H at an interstitial site in copper gold aluminum silicide Cu$_{2}$Au$_{3}$Al$_{12}$Si (C2/m, #12) was studied in r²SCAN, where its binding energy of an extra hydrogen atom to the host lattice equals -0.79 eV, its volume change on inserting one H atom equals 4.4 Å3 and its M$_{tot}$(host cell + one H atom) − M$_{tot}$(host cell) equals 0.00 Bohr magnetons.

H at an interstitial site in Sm$_{12}$ScPd$_{11}$AgSn$_{11}$ (Amm2, #38) was studied in r²SCAN, where its binding energy of an extra hydrogen atom to the host lattice equals 0.79 eV and its volume change on inserting one H atom equals 1.2 Å3.

Within r²SCAN, H at an interstitial site in cobalt nickel silicide CoNiSi$_{4}$ (P4/mmm, #123) is found to have a binding energy of an extra hydrogen atom to the host lattice of -1.16 eV, a volume change on inserting one H atom of 2.3 Å3 and a M$_{tot}$(host cell + one H atom) − M$_{tot}$(host cell) of 0.00 Bohr magnetons.

Interstitial H in BeGaSiN3 (Cc) was studied in r²SCAN, where its binding energy of an extra hydrogen atom to the host lattice equals -3.29 eV, its volume change on inserting one H atom equals 2.5 Å3 and its M$_{tot}$(host cell + one H atom) − M$_{tot}$(host cell) equals 1 Bohr magnetons.